{"formula": "hexagonal SrPd3Au2", "sg": "No. 191", "case": "neutral native Pd interstitial, 36-atom cell, from the pure elements", "xc": "mBEEF", "remark": "doubtful: it includes the strain energy of another functional's geometry", "formation enthalpy [eV]": 0.87}
{"formula": "triclinic Cs2GeSe4", "sg": "No. 2", "case": "neutral Ge vacancy, 28-atom cell, from the pure elements", "xc": "r²SCAN", "formation enthalpy [eV]": 2.06}
{"formula": "tetragonal NiNbGe2", "sg": "No. 129", "case": "neutral Ge vacancy (4-fold site), 32-atom cell, from the pure elements", "xc": "PBEsol", "formation enthalpy [eV]": 2.86}
{"formula": "rhombohedral Li2PbGeCl6", "sg": "No. 146", "case": "neutral Ge-on-Li antisite defect (site 2 of 2), 40-atom cell, from the pure elements", "xc": "MACE-MPA-0 (machine-learned potential)", "formation enthalpy [eV]": 3.27}
{"formula": "rhombohedral V2AlN", "sg": "No. 166", "case": "neutral native N interstitial, 28-atom cell, from the pure elements", "xc": "HSE06", "remark": "doubtful: it includes the strain energy of another functional's geometry", "formation enthalpy [eV]": -1.09}
{"formula": "monoclinic Ag2TeS", "sg": "No. 7", "case": "neutral Ag vacancy (next to 3 Ag, 2 S and 1 Te), 32-atom cell, from the pure elements", "xc": "HSE06", "remark": "doubtful: it includes the strain energy of another functional's geometry", "formation enthalpy [eV]": 0.49}
{"formula": "trigonal Mg2Zn4SSe5", "sg": "No. 156", "case": "neutral Mg vacancy (site 1 of 2), 48-atom cell, from the pure elements", "xc": "PBEsol", "formation enthalpy [eV]": 4.50}
{"formula": "Co6GaAl5", "sg": "Cmmm", "case": "neutral Ga-on-Al antisite (site 3 of 3), 36-atom cell, from the pure elements", "xc": "r²SCAN", "formation enthalpy [eV]": 0.73}
{"formula": "W2Mo13", "sg": "P-1", "case": "neutral W vacancy, 30-atom cell, Mo-rich", "xc": "PBEsol", "formation enthalpy [eV]": 3.10}
{"formula": "orthorhombic Ta4NbV3C8", "sg": "No. 25", "case": "neutral C vacancy (site 3 of 6), 32-atom cell, from the pure elements", "xc": "HSE06", "remark": "doubtful: it includes the strain energy of another functional's geometry", "formation enthalpy [eV]": -0.01}
{"formula": "tetragonal TiIr2In", "sg": "No. 123", "case": "neutral Ti vacancy, 32-atom cell, from the pure elements", "xc": "r2SCAN+D3(BJ)", "formation enthalpy [eV]": 3.82}
{"formula": "Ta5NbC6", "sg": "P-3m1", "case": "neutral C vacancy (site 2 of 3), 48-atom cell, from the pure elements", "xc": "optB88-vdW", "remark": "doubtful: it includes the strain energy of another functional's geometry", "formation enthalpy [eV]": 1.05}
{"formula": "cubic TiNbMo2", "sg": "No. 216", "case": "neutral Nb-on-Ti antisite defect, 32-atom cell, from the pure elements", "xc": "PET-MAD-S 1.6 (machine-learned potential)", "formation enthalpy [eV]": 0.18}
{"formula": "Mg4IrCu3", "sg": "P4/mmm", "case": "neutral Cu vacancy (site 3 of 3), 32-atom cell, from the pure elements", "xc": "r²SCAN", "formation enthalpy [eV]": 0.27}
{"formula": "Ti2TaNbC2", "sg": "P3m1", "case": "neutral C vacancy (next to 3 Nb and 3 Ta), 48-atom cell, from the pure elements", "xc": "HSE06", "remark": "doubtful: it includes the strain energy of another functional's geometry", "formation enthalpy [eV]": 2.92}
{"formula": "orthorhombic Al4GeSiO10", "sg": "No. 38", "case": "neutral O vacancy (site 2 of 6), 48-atom cell, from the pure elements", "xc": "optB88-vdW", "remark": "doubtful: it includes the strain energy of another functional's geometry", "formation enthalpy [eV]": 7.03}
{"formula": "monoclinic AgCd2GaS2Se2", "sg": "No. 6", "case": "neutral S vacancy (next to 2 Cd and 2 Ga), 32-atom cell, from the pure elements", "xc": "PBEsol", "formation enthalpy [eV]": 2.94}
{"formula": "trigonal RbAgSiF6", "sg": "No. 149", "case": "neutral interstitial H atom, 27-atom cell, from the pure elements", "xc": "HSE06", "remark": "doubtful: it includes the strain energy of another functional's geometry", "formation enthalpy [eV]": 1.30}
{"formula": "hexagonal CsVI3", "sg": "No. 194", "case": "neutral native vanadium interstitial, 30-atom cell, from the pure elements", "xc": "r²SCAN", "remark": "not the ground state", "formation enthalpy [eV]": 3.05}
{"formula": "RbLiSnF6", "sg": "P312", "case": "neutral H interstitial, 27-atom cell, from the pure elements", "xc": "PBEsol", "formation enthalpy [eV]": 1.35}
{"formula": "LaNbO4", "sg": "P2/c", "case": "neutral La vacancy, 24-atom cell, from the pure elements", "xc": "HSE06", "remark": "doubtful: it includes the strain energy of another functional's geometry", "formation enthalpy [eV]": 14.74}
{"formula": "LiCd2AlSe4", "sg": "I-4", "case": "neutral Al vacancy, 40-atom cell, from the pure elements", "xc": "SevenNet-0 (machine-learned potential)", "formation enthalpy [eV]": 4.52}
{"formula": "tetragonal Ti2IrGe2", "sg": "No. 128", "case": "neutral Ir vacancy, 40-atom cell, from the pure elements", "xc": "r2SCAN+SOC", "formation enthalpy [eV]": 2.03}
{"formula": "tetragonal SnGeSi4N8", "sg": "No. 82", "case": "neutral Ge-on-Si antisite defect, 28-atom cell, from the pure elements", "xc": "HSE06", "formation enthalpy [eV]": 2.53}
{"formula": "tetragonal Y3Au2Ga", "sg": "No. 123", "case": "neutral native Y interstitial, 24-atom cell, from the pure elements", "xc": "r²SCAN", "formation enthalpy [eV]": 4.05}
{"formula": "Mg2Cd3HgS6", "sg": "Cm", "case": "neutral Hg-on-Mg antisite (site 2 of 2), 36-atom cell, from the pure elements", "xc": "r²SCAN", "formation enthalpy [eV]": 2.89}
{"formula": "hexagonal Sr3Ca3As4P2", "sg": "No. 189", "case": "neutral P-on-As antisite defect, 36-atom cell, from the pure elements", "xc": "MACE-MPA-0 (machine-learned potential)", "formation enthalpy [eV]": 0.01}
{"formula": "AgInGa2", "sg": "P4/mmm", "case": "neutral In-on-Ag antisite, 32-atom cell, from the pure elements", "xc": "LDA", "remark": "doubtful: it includes the strain energy of another functional's geometry", "formation enthalpy [eV]": 0.06}
{"formula": "HfTiCo2Cu2Al2", "sg": "P-4m2", "case": "neutral Ti-on-Cu antisite, 32-atom cell, from the pure elements", "xc": "r²SCAN", "formation enthalpy [eV]": 0.28}
{"formula": "Ga6N3P2As", "sg": "Pm", "case": "neutral Ga vacancy (site 4 of 6), 24-atom cell, from the pure elements", "xc": "PBEsol", "formation enthalpy [eV]": 2.80}
{"formula": "Al5NP4", "sg": "I-4", "case": "neutral Al vacancy (next to 4 P), 30-atom cell, from the pure elements", "xc": "r²SCAN", "formation enthalpy [eV]": 5.03}
{"formula": "tetragonal Ti3MoNi2", "sg": "No. 123", "case": "neutral Ti vacancy (next to 4 Mo, 4 Ni and 6 Ti), 24-atom cell, from the pure elements", "xc": "BLYP", "remark": "doubtful: it includes the strain energy of another functional's geometry", "formation enthalpy [eV]": 1.94}